Relaxed structures from a DFT study of SiHI2 adsorbed on Si-terminated tetragonal MoSi2(112) precovered with 9.7 CO per nm²

They can include metastable forms and reference structures, such as a clean host or a free molecule. Learned potentials proposed many of the starting structures, and made any amorphous part.

A slab (C12HI2Mo24O12Si61), relaxed in rev-vdW-DF2 with the first 48 atoms held:
112
Lattice="12.8556 0 0 -3.222 9.6417 0 0 0 27.5" pbc="T T F"
Si 3.178 3.18 6
Si 9.606 3.18 6
Si -0.039 6.394 6
Si 6.389 6.394 6
Si 3.172 9.608 6
Si 9.6 9.608 6
Si 5.609 2.397 6.673
Si 12.036 2.397 6.673
Si 2.392 5.611 6.673
Si 8.82 5.611 6.673
Si -0.825 8.825 6.673
Si 5.603 8.825 6.673
Mo 1.581 1.583 7.321
Mo 8.009 1.583 7.321
Mo 4.793 4.797 7.321
Mo 11.22 4.797 7.321
Mo 1.576 8.011 7.321
Mo 8.004 8.011 7.321
Si 3.982 0.769 7.968
Si 10.41 0.769 7.968
Si 0.765 3.983 7.968
Si 7.193 3.983 7.968
Si 3.977 7.197 7.968
Si 10.404 7.197 7.968
Si 3.196 3.199 8.641
Si 9.624 3.199 8.641
Si -0.02 6.413 8.641
Si 6.407 6.413 8.641
Si 3.191 9.627 8.641
Si 9.619 9.627 8.641
Mo 5.597 2.385 9.289
Mo 12.024 2.385 9.289
Mo 2.38 5.599 9.289
Mo 8.808 5.599 9.289
Mo -0.836 8.813 9.289
Mo 5.591 8.813 9.289
Si 1.57 1.571 9.937
Si 7.997 1.571 9.937
Si 4.781 4.785 9.937
Si 11.209 4.785 9.937
Si 1.564 7.999 9.937
Si 7.992 7.999 9.937
Si 4 0.787 10.609
Si 10.428 0.787 10.609
Si 0.784 4.001 10.609
Si 7.212 4.001 10.609
Si 3.995 7.215 10.609
Si 10.423 7.215 10.609
Mo 3.219 3.193 11.304
Mo 9.592 3.168 11.296
Mo -0.058 6.435 11.34
Mo 6.405 6.393 11.296
Mo 3.17 9.601 11.304
Mo 9.614 9.628 11.278
Si 8.927 5.521 11.833
Si 2.39 5.574 11.839
Si 5.585 2.39 11.937
Si 5.537 8.828 11.889
Si -0.876 8.864 11.945
Si 12.053 2.387 12.043
Si 7.973 8.161 12.337
Si 8.013 1.604 12.644
Si 4.846 4.81 12.609
Si -1.619 4.841 12.715
Si 1.536 7.998 12.659
Si 1.513 1.589 12.886
Mo 10.331 0.744 13.191
Mo 0.826 4.081 13.175
Mo 4.06 0.766 13.319
Mo 7.262 4.009 13.304
Mo 10.323 7.313 13.299
Mo 4.035 7.206 13.364
Si 9.835 3.154 13.841
Si 7.812 6.379 13.795
Si 3.196 9.609 13.796
Si 9.311 9.561 13.872
Si 3.082 3.214 14.028
Si -0.07 6.303 13.983
Si 2.27 5.715 14.359
Si 6.222 8.25 14.358
Si 5.618 2.515 14.546
Si -0.902 8.953 14.643
C 0.681 1.093 14.855
Si 5.578 5.747 14.923
C 10.267 0.876 15.197
C 7.807 3.925 15.25
C 3.638 7.849 15.222
C 4.17 0.591 15.322
C 9.982 6.929 15.256
C 6.816 1.256 15.37
Si 0.214 2.863 15.365
C 4.319 3.534 15.365
C 11.154 3.497 15.529
C -0.129 7.49 15.592
O 1.581 0.423 15.694
O 4.729 4.705 15.967
C 6.306 7.25 16.083
C 2.329 5.555 16.256
O 10.262 0.931 16.36
O 7.447 1.061 16.354
O 8.007 3.944 16.396
O 10.787 4.18 16.421
O 9.772 6.824 16.391
O 3.445 8.06 16.358
O 4.322 0.488 16.475
O 0.058 7.202 16.743
O 6.726 7.349 17.188
O 2.37 5.562 17.395
Si 0.785 2.689 17.735
H 2.269 2.739 17.887
I 0.005 0.513 18.586
I -0.191 4.415 19.186

A slab (C12HI2Mo24O12Si61), relaxed in rev-vdW-DF2 with the first 48 atoms held:
112
Lattice="12.8556 0 0 -3.222 9.6417 0 0 0 27.5" pbc="T T F"
Si 3.178 3.18 6
Si 9.606 3.18 6
Si -0.039 6.394 6
Si 6.389 6.394 6
Si 3.172 9.608 6
Si 9.6 9.608 6
Si 5.609 2.397 6.673
Si 12.036 2.397 6.673
Si 2.392 5.611 6.673
Si 8.82 5.611 6.673
Si -0.825 8.825 6.673
Si 5.603 8.825 6.673
Mo 1.581 1.583 7.321
Mo 8.009 1.583 7.321
Mo 4.793 4.797 7.321
Mo 11.22 4.797 7.321
Mo 1.576 8.011 7.321
Mo 8.004 8.011 7.321
Si 3.982 0.769 7.968
Si 10.41 0.769 7.968
Si 0.765 3.983 7.968
Si 7.193 3.983 7.968
Si 3.977 7.197 7.968
Si 10.404 7.197 7.968
Si 3.196 3.199 8.641
Si 9.624 3.199 8.641
Si -0.02 6.413 8.641
Si 6.407 6.413 8.641
Si 3.191 9.627 8.641
Si 9.619 9.627 8.641
Mo 5.597 2.385 9.289
Mo 12.024 2.385 9.289
Mo 2.38 5.599 9.289
Mo 8.808 5.599 9.289
Mo -0.836 8.813 9.289
Mo 5.591 8.813 9.289
Si 1.57 1.571 9.937
Si 7.997 1.571 9.937
Si 4.781 4.785 9.937
Si 11.209 4.785 9.937
Si 1.564 7.999 9.937
Si 7.992 7.999 9.937
Si 4 0.787 10.609
Si 10.428 0.787 10.609
Si 0.784 4.001 10.609
Si 7.212 4.001 10.609
Si 3.995 7.215 10.609
Si 10.423 7.215 10.609
Mo 3.225 3.195 11.291
Mo 9.579 3.161 11.275
Mo -0.064 6.415 11.329
Mo 6.388 6.41 11.291
Mo 3.176 9.611 11.299
Mo 9.615 9.625 11.304
Si 5.503 8.909 11.792
Si 5.602 2.401 11.931
Si 2.373 5.559 11.88
Si 8.839 5.551 11.876
Si -0.833 8.856 11.948
Si -0.763 2.387 11.99
Si 8.178 7.967 12.345
Si 11.251 4.747 12.635
Si 4.812 4.803 12.579
Si 8.02 1.597 12.679
Si 1.543 7.988 12.68
Si 1.572 1.533 12.933
Mo 0.853 4.042 13.195
Mo 10.41 0.713 13.303
Mo 4.114 0.788 13.272
Mo 3.99 7.165 13.343
Mo 10.414 7.255 13.318
Mo 7.259 4.078 13.382
Si 9.641 3.415 13.745
Si 6.337 7.814 13.732
Si 3.217 9.566 13.831
Si 9.42 9.488 13.897
Si 3.108 3.18 14.003
Si -0.206 6.089 14.078
Si 8.159 6.305 14.356
Si 2.243 5.719 14.465
C 10.763 2.239 14.637
Si 5.63 2.482 14.576
Si -0.673 8.723 14.627
C 0.897 0.929 14.873
Si 5.648 5.565 14.885
C 10.276 0.033 15.194
C 4.226 0.577 15.274
C 7.826 3.811 15.293
C 10.324 6.877 15.3
C 0.267 7.299 15.349
C 4.044 7.744 15.277
C 6.847 1.188 15.388
Si 0.412 2.685 15.394
C 4.303 3.514 15.362
O 1.76 0.157 15.67
O 11.481 2.514 15.659
O 4.641 4.707 15.955
C 7.126 6.369 16.047
O 7.535 1.048 16.344
O 7.059 9.444 16.332
O 4.396 0.476 16.427
O 8.113 3.709 16.419
C 1.98 6.12 16.373
O 1.076 7.22 16.44
O 4.183 7.987 16.405
O 10.296 6.732 16.455
O 7.189 6.729 17.173
O 2.438 5.67 17.376
Si 0.832 2.832 17.738
H 2.225 3.13 18.16
I -0.717 4.576 18.529
I 0.155 0.662 18.681

A slab (C12Mo24O12Si60), relaxed in rev-vdW-DF2 with the first 48 atoms held:
108
Lattice="12.8556 0 0 -3.222 9.6417 0 0 0 27.5" pbc="T T F"
Si 3.178 3.18 6
Si 9.606 3.18 6
Si -0.039 6.394 6
Si 6.389 6.394 6
Si 3.172 9.608 6
Si 9.6 9.608 6
Si 5.609 2.397 6.673
Si 12.036 2.397 6.673
Si 2.392 5.611 6.673
Si 8.82 5.611 6.673
Si -0.825 8.825 6.673
Si 5.603 8.825 6.673
Mo 1.581 1.583 7.321
Mo 8.009 1.583 7.321
Mo 4.793 4.797 7.321
Mo 11.22 4.797 7.321
Mo 1.576 8.011 7.321
Mo 8.004 8.011 7.321
Si 3.982 0.769 7.968
Si 10.41 0.769 7.968
Si 0.765 3.983 7.968
Si 7.193 3.983 7.968
Si 3.977 7.197 7.968
Si 10.404 7.197 7.968
Si 3.196 3.199 8.641
Si 9.624 3.199 8.641
Si -0.02 6.413 8.641
Si 6.407 6.413 8.641
Si 3.191 9.627 8.641
Si 9.619 9.627 8.641
Mo 5.597 2.385 9.289
Mo 12.024 2.385 9.289
Mo 2.38 5.599 9.289
Mo 8.808 5.599 9.289
Mo -0.836 8.813 9.289
Mo 5.591 8.813 9.289
Si 1.57 1.571 9.937
Si 7.997 1.571 9.937
Si 4.781 4.785 9.937
Si 11.209 4.785 9.937
Si 1.564 7.999 9.937
Si 7.992 7.999 9.937
Si 4 0.787 10.609
Si 10.428 0.787 10.609
Si 0.784 4.001 10.609
Si 7.212 4.001 10.609
Si 3.995 7.215 10.609
Si 10.423 7.215 10.609
Mo 3.211 3.18 11.309
Mo 9.603 3.169 11.319
Mo -0.047 6.424 11.323
Mo 6.403 6.402 11.308
Mo 3.172 9.607 11.32
Mo 9.608 9.626 11.268
Si 8.917 5.535 11.829
Si 2.393 5.579 11.831
Si 5.575 2.393 11.947
Si 12.036 2.407 11.946
Si -0.873 8.816 11.935
Si 5.544 8.837 11.906
Si 7.972 8.187 12.361
Si 4.824 4.812 12.619
Si 1.562 1.592 12.665
Si 8.04 1.603 12.655
Si -1.614 4.835 12.709
Si 1.518 7.99 12.684
Mo 0.796 4.035 13.127
Mo 4.012 0.78 13.344
Mo 10.426 0.832 13.277
Mo 7.233 4.018 13.318
Mo 10.327 7.27 13.279
Mo 4.02 7.212 13.392
Si 7.79 6.391 13.795
Si 3.192 9.605 13.808
Si 9.702 3.229 13.882
Si -0.051 6.337 13.984
Si 9.384 9.469 13.952
Si 3.001 3.162 14.1
Si 2.236 5.668 14.35
Si 6.224 8.255 14.379
Si -0.351 2.427 14.638
Si 5.583 2.525 14.556
Si -0.958 9.057 14.704
Si 5.541 5.766 14.947
C 9.992 6.749 15.198
C 4.185 0.576 15.336
C 0.414 0.839 15.289
C 10.223 0.842 15.287
C 7.74 3.962 15.274
C 3.541 7.757 15.259
C 6.784 1.253 15.374
C 4.288 3.551 15.37
C 11.131 3.454 15.57
C -0.187 7.533 15.606
O 1.575 0.496 15.897
O 4.671 4.726 15.981
C 6.265 7.266 16.115
C 2.115 5.339 16.229
O 9.79 6.559 16.325
O 10.193 0.854 16.447
O 7.404 1.053 16.366
O 7.951 3.974 16.419
O 3.295 7.943 16.387
O 4.338 0.473 16.488
O 10.936 3.973 16.605
O -0.04 7.239 16.759
O 6.663 7.368 17.227
O 1.916 5.077 17.32
